Computed values

At the DFT (PBEsol) level, ordered Cd0.75Zn0.25S in P-4m2 shows a ΔE_f of -0.7 eV atom⁻¹.

According to SevenNet-l3i5 (machine-learned potential), K2InBiCl6 in R3 has a ΔE_f of -1.4 eV atom⁻¹.

According to hybrid DFT (HSE06), Ag4C2SO5 in Pm (remark: doubtful: it includes the strain energy of another functional's geometry) has a ΔE_f of -0.7 eV atom⁻¹.

According to DFT (r2SCAN), AuCuSn in I4/mmm (remark: doubtful: it includes the strain energy of another functional's geometry) has a ΔE_f of -0.1 eV atom⁻¹.

According to OFR2, Ba2CuAl7 in P-4m2 has a ΔE_f of -0.3 eV atom⁻¹.

At the DFT (PBEsol) level, Ca2CuNiIn4 in Amm2 shows a ΔE_f of -0.4 eV atom⁻¹.

According to hybrid DFT (HSE06), BaIr2As2 in I4/mmm has a ΔE_f of -0.8 eV atom⁻¹.

According to DFT (PBEsol), Rb2KNaAu4Se2S2 in Imm2 has a ΔE_f of -0.7 eV atom⁻¹.

At the DFT (PBEsol) level, Be2SnGeP4 in I-4 shows a ΔE_f of -0.2 eV atom⁻¹.

At the vdW-DF-cx level, Na2AuBr in Fm-3m shows a ΔE_f of -0.9 eV atom⁻¹.

According to TPSS, HfRh2Cu in P4/mmm has a ΔE_f of -0.7 eV atom⁻¹.

According to DFT (LDA), wolframite-type GaTaO4 in P2/c (remark: doubtful: it includes the strain energy of another functional's geometry) has a ΔE_f of -2.8 eV atom⁻¹.

According to hybrid DFT (HSE06), Ba4MgTe5 in R-3m (remark: doubtful: it includes the strain energy of another functional's geometry) has a ΔE_f of -1.8 eV atom⁻¹.

According to LAK, Pd2Cd3 in P-3m1 has a ΔE_f of -0.3 eV atom⁻¹.

According to AM05, RbBiCl3F in Cm has a ΔE_f of -1.7 eV atom⁻¹.

According to hybrid DFT (HSE06), CaLa2SnO in P4/mmm (remark: doubtful: it includes the strain energy of another functional's geometry) has a ΔE_f of -1.6 eV atom⁻¹.

According to DFT (r2SCAN), Hf3SSe2Te3 in P3m1 (remark: doubtful: it includes the strain energy of another functional's geometry) has a ΔE_f of -1.3 eV atom⁻¹.

According to DFT (PBEsol), Mg2Cu6B in Fm-3m has a ΔE_f of 0.0 eV atom⁻¹.

At the DFT (LDA) level, Ti2AuB2 in Cmmm (remark: doubtful: it includes the strain energy of another functional's geometry) shows a ΔE_f of -0.8 eV atom⁻¹.

According to DFT (PBEsol), ordered Mg0.6Zn0.4Se in I-4m2 has a ΔE_f of -1.0 eV atom⁻¹.

At the r²SCAN+SOC level, Cs4SiCN4 in C2/m (remark: doubtful: it includes the strain energy of another functional's geometry) shows a ΔE_f of -0.4 eV atom⁻¹.

At the AM05 level, Mn2CoIn in F-43m (remark: not the ground state) shows a ΔE_f of 0.2 eV atom⁻¹.

At the DFT (r2SCAN) level, chalcopyrite CuBSe2 in I-42d shows a ΔE_f of -0.2 eV atom⁻¹.

At the PET-OMAD-S (machine-learned potential) level, Hf2ZrMoSi2 in Fmm2 shows a ΔE_f of -0.7 eV atom⁻¹.

At the DFT (r2SCAN) level, CaInAlCl5F in P1 shows a ΔE_f of -2.2 eV atom⁻¹.

According to PET-OMAD-S (machine-learned potential), CuAl7 in P4/mmm has a ΔE_f of 0.0 eV atom⁻¹.

According to hybrid DFT (HSE06), Ta8Cd in I4/mmm has a ΔE_f of 0.1 eV atom⁻¹.

According to optPBE-vdW, VMn3Ga2C2 in P3m1 has a ΔE_f of -0.3 eV atom⁻¹.

At the vdW-DF-cx level, CrB2 in R-3m (remark: doubtful: it includes the strain energy of another functional's geometry) shows a ΔE_f of -0.4 eV atom⁻¹. Experimentally, CrB2 (C32, hexagonal, P6/mmm) has a formation enthalpy of -31 kcal/mol.

According to DFT (PBEsol), Ga4N2AsSb in P3m1 has a ΔE_f of -0.1 eV atom⁻¹.

According to DFT (PBEsol), SnSSe in I212121 has a ΔE_f of -0.3 eV atom⁻¹.

According to hybrid DFT (HSE06), CuAgCdSiS2Te2 in C2 has a ΔE_f of -0.4 eV atom⁻¹.